Computed values

At the RPBE level, diffusion of the pair of substitutional S and a vacancy on Cu sites along the coincidence interface of Al-terminated θ-CuAl2(001) with TiN(001) (matched at 1:4 surface cells, rotated by 0°, TiN strained by 0.3% and 0.3%) (remark: the same calculation in r2SCAN missed its lab check; an idealized interface; a path might leave an antisite behind; a lower path may exist) shows a migration barrier (along [010]) of 1.39 eV and a migration barrier (along [-100]) of 1.39 eV.
According to hybrid DFT (HSE06), an O vacancy near an interface of the Hf₀.₅Zr₀.₅O₂/SiO₂/Si(001) stack (1.0 Å into amorphous SiO₂ from interface 4, the lower (001) face of Si against SiO₂, site bonded to 2 Si) (remark: one site in one model; one charge is only metastable; not converged with the cell's size; this method missed its lab check; includes rebonding) has a mass-weighted displacement ΔQ between the charge states (+2/0) of 16.5 amu^½ Å.
According to DFT (r2SCAN), a regular Si-Si bond near the SiO₂/relaxed Si₀.₇₅Ge₀.₂₅(001) interface (0.7 Å from interface 2 on the Si₀.₇₅Ge₀.₂₅ side, at a site with 1 O and 3 Si nearest neighbours) (remark: one site in one model; shallow levels aren't counted) has a stable charge across the gap of Si0.75Ge0.25 of 0.00 e.
According to ωB97X-D3(BJ), an intermediate of the gas-phase oxidative addition Ir(hfac)(CO) + CH4 → IrH(hfac)(CH3)(CO) (singlet, with both the old and the new bonds; hfac: hexafluoroacetylacetonate) has a C-H distance (bond that the reaction breaks) of 1.18 Å, a C-H Mayer bond order (bond that the reaction breaks) of 0.69, a Ir-C distance (bond that the reaction forms) of 2.33 Å, a Ir-C Mayer bond order (bond that the reaction forms) of 0.37, a Ir-H distance (bond that the reaction forms) of 1.75 Å and a Ir-H Mayer bond order (bond that the reaction forms) of 0.35.